Computed values

## interface of In0.4375Al0.5625As with In0.25Al0.75As0.875Sb0.125, coherently strained to (001)-oriented InP
HSE06 + SOC results
conduction-band offset (In0.25Al0.75As0.875Sb0.125 minus In0.4375Al0.5625As): 0.233 eV
valence-band offset (In0.4375Al0.5625As minus In0.25Al0.75As0.875Sb0.125): -0.106 eV
calculated E_g(In0.4375Al0.5625As): 1.528 eV
calculated E_g(In0.25Al0.75As0.875Sb0.125): 1.655 eV